Crystal & Space group & Theory & Electronic DOS in a window of about ±0.4 eV centered on the Fermi energy [states/eV per atom] & Spin polarisation in the vicinity of the Fermi level [%] & Largest single-site spin moment (m$_{max}$) [Bohr magnetons] \\
\hline
MoWNb$_2$O$_8$ & Cmmm, orthorhombic & r2SCAN+D3(BJ) & 0.284 & -35.49 & 1.442 \\